Computed values

Q: What does r²SCAN+SOC give for a neutral Va_Al center (next to 3 Ni and 3 Pt) in Al6CuNiPt2 (space group P3m1, No. 156) (30-atom cell, chemical potentials of the pure elements) (remark: doubtful)?
A: The formation energy E_f is 2.73 eV.

Task: estimate the hybrid DFT (HSE06) result for a neutral Ga_Al center in Al3Ga2SnSr5 (space group P-6m2, No. 187) (33-atom cell, chemical potentials of the pure elements) (remark: doubtful: it includes the strain energy of another functional's geometry).
Answer: formation energy E_f -0.18 eV

Q: What does r²SCAN+rVV10 give for a neutral Va_N center in Li14N6O3P2 (space group P-3, No. 147) (25-atom cell, chemical potentials of the pure elements) (remark: doubtful: it includes the strain energy of another functional's geometry)?
A: The formation energy E_f is 4.75 eV.

Task: estimate the SevenNet-l3i5 (machine-learned potential) result for a neutral Sb-on-In antisite (site 2 of 3) in In6As5Sb (space group C2) (36-atom cell, from the pure elements).
Answer: formation energy E_f 1.22 eV

Q: What does DFT (r2SCAN) give for a neutral Ge_Ni center (site 1 of 3) in ordered YNi2Ge1.5Si0.5 (space group P-4m2, No. 115) (30-atom cell, chemical potentials of the pure elements)?
A: The formation energy E_f is 0.90 eV.

Task: estimate the DFT (PBEsol) result for a neutral Va_Nb center (site 5 of 5) in MoNb14Ta (space group P4/mmm, No. 123) (32-atom cell, chemical potentials of the pure elements).
Answer: formation energy E_f 3.01 eV

Task: estimate the DFT (r2SCAN) result for a neutral Ge-on-In antisite in ZnIn2GeO6 (space group C2/m) (40-atom cell, from the pure elements).
Answer: formation energy E_f 1.93 eV

Q: What does DFT (r2SCAN) give for a neutral Va_Te center (site 1 of 2) in Pb3SSeTe (space group P3m1, No. 156) (36-atom cell, chemical potentials of the pure elements)?
A: The formation energy E_f is 2.18 eV.

Task: estimate the DFT (PBEsol) result for a neutral Y_Ag center in B2 AgY (32-atom supercell, Ag-rich conditions).
Answer: formation energy E_f 2.54 eV

Task: estimate the hybrid DFT (HSE06) result for a neutral Cs vacancy in CsKSe5 (space group Cm) (28-atom cell, from the pure elements) (remark: doubtful: it includes the strain energy of another functional's geometry).
Answer: formation energy E_f 2.94 eV

Task: estimate the DFT (PBEsol) result for a neutral Va_Nb center in Al2NbTi (space group P4/mmm, No. 123) (32-atom cell, chemical potentials of the pure elements).
Answer: formation energy E_f 1.68 eV

Task: estimate the DFT (r2SCAN) result for a neutral Hf_Zn center in HfRhScZn (space group F-43m, No. 216) (32-atom cell, chemical potentials of the pure elements).
Answer: formation energy E_f 1.89 eV